DFT results

[HSE06 on r2SCAN geometries] a-InGaZnO₄ (cooling rate 3 K/ps), O atom (bonded to 3 In and 1 Ga; 3.29 Å from the defect) at an O vacancy holding two H (charge 0; as two H on metals; the missing O was bonded to 2 In and 1 Ga; nearest metals Ga at 1.9 Å, In at 2.0 Å, In at 2.5 Å, Zn at 3.1 Å and Ga at 3.4 Å) (remark: such values missed their lab check; a learned potential made the glass): quadrupole coupling C_Q of ¹⁷O = 4.38 MHz
[PBEsol ΔSCF on r2SCAN+rVV10 geometries] (101) face of alpha-cristobalite SiO₂ carrying 4.9 hydroxyls per square nanometre as single silanols, Hf atom (in C9H23HfN3; bonded to 3 N, and to 2 O of the surface) of the adsorbed product of the step O-Hf(NEtMe)3* + H → O-Hf(NEtMe)2(NMeCHMe)* + H2 (earlier: Hf(NEtMe)4 binds at O-H and loses NEtMe as HNEtMe), 0.61 nm⁻² coverage (remark: its lab check passed, but had no case like this; its calibration, in a metal, may not carry over; the product may have lower forms; less sure for a transition metal in a compound): core-level Hf 4f7/2 binding energy (from the vacuum level of the adsorbate-free surface, calibrated to one measured line) = 20.34 eV